TM gives Ag2SnTe3 in Fdd2 (remark: doubtful: it includes the strain energy of another functional's geometry) a ΔHf of -0.02 eV/atom.
optB88-vdW gives Na2LaYS4 in P2/m (remark: doubtful: it includes the strain energy of another functional's geometry) a ΔHf of -2.15 eV/atom.